{"compound": "thortveitite-type scandium disilicate", "system": "under 10 GPa", "method": "PBEsol", "m_h* (harmonic average over directions) [m_e]": 2.506}
{"compound": "double perovskite Sr2AlTaO6", "space_group": "Fm-3m", "method": "LDA", "m_h* (harmonic average over directions) [m_e]": 1.106}
{"compound": "Ag3CuS2", "space_group": "I4_1/a, #88", "system": "(001) in-plane biaxial strain of -0.8%", "method": "mTASK", "remark": "doubtful", "m_h* (harmonic average over directions) [m_e]": 0.721}
{"compound": "Al4CO4", "space_group": "Cmc21", "method": "MGGAC", "remark": "doubtful", "m_h* (harmonic average over directions) [m_e]": 5.316}
{"compound": "Bi2MoO6", "space_group": "Aea2, #41", "method": "PBEsol", "m_h* (harmonic average over directions) [m_e]": 2.449}
{"compound": "Cs3Rb2CuSbAs", "space_group": "R3m, #160", "method": "PBEsol+D3(BJ)", "m_h* (harmonic average over directions) [m_e]": 1.043}
{"compound": "Hf2PtNiSi2", "space_group": "R3m, #160", "method": "LAK", "m_h* (harmonic average over directions) [m_e]": 0.585}
{"compound": "C28H12F4N4O2S2", "space_group": "P-1, #2", "system": "under 3 GPa", "method": "HSE06+D3", "remark": "doubtful", "m_h* (harmonic average over directions) [m_e]": 1.184}
{"compound": "M'-yttrium tantalate", "space_group": "P2/c, #13", "method": "PBEsol", "m_h* (harmonic average over directions) [m_e]": 1.833}
{"compound": "Cs2ScI5", "space_group": "P4/mmm", "system": "-1.5% uniaxial strain along [001]", "method": "HSE06", "remark": "doubtful", "m_h* (harmonic average over directions) [m_e]": 0.935}
{"compound": "K2PdHg2Cl8", "space_group": "C2/m, #12", "system": "ε_biax = +3% in the (100) plane, all other strains zero", "method": "LDA", "remark": "doubtful: it relaxed to a cell whose proportions differ from the given one's by over 8%", "m_h* (harmonic average over directions) [m_e]": 1.631, "energy relative to the unstrained structure [meV/atom]": 8.765, "avg. in-plane stress (+ = tension) [GPa]": 1.906}
{"compound": "Cs4CdSc2Cl12", "space_group": "R-3m", "system": "+1.12% shear strain between [11-20] and [1-100]", "method": "r²SCAN", "remark": "doubtful", "m_h* (harmonic average over directions) [m_e]": 1.862}